DFT results

compound & symmetry & case & method & remark & volume change (at 20% tensile strain) [%] & volume change (at 21.2% tensile strain) [%] & volume change (at 22.5% tensile strain) [%] \\
\hline
ruthenium metal (Ru) & #225 & under uniaxial tension along [211], all other stress components relaxed & DFT (r2SCAN) & past the first instability in r2SCAN & 10.8 & 11.3 & 11.4 \\